Simulation summary

Rb2CaZrO4 [Pbcm], (001) surface; band alignment in G0W0 (on r2SCAN's bands); ionisation energy by G0W0 at the most stable face 2.82 eV; electron affinity by G0W0 -3.48 eV
K4Na4Tl3InAl4F24(110) surface [P-42m]; band alignment in G0W0 (on r2SCAN's bands) (remark: about 1.3 eV less on a face of like energy); ionisation energy by G0W0 at the most stable face 8.06 eV; electron affinity by G0W0 at the most stable face 0.24 eV
KNaGa2Ti4O12(001) surface [P-1]; band alignment in G0W0 (on r2SCAN's bands); ionisation energy by G0W0 at the most stable face 5.70 eV; electron affinity by G0W0 at the most stable face 0.26 eV
Al6CON4(10-1) surface [P21]; G₀W₀@r2SCAN, with the vacuum from r2SCAN; ionisation energy by G0W0 at the most stable face 6.84 eV; electron affinity by G0W0 at the most stable face 1.26 eV